Computed values

crystal & case & theory & lowest net Hirshfeld spin on a coordinated OH group & highest Hirshfeld spin population ρ$_{spin}$ on a single OH ligand \\
\hline
gaseous GeF(OH)3⁺ & doublet, cation of: fluorotrihydroxygermane & ωB97X-D3(BJ) & 0.00 & 0.51 \\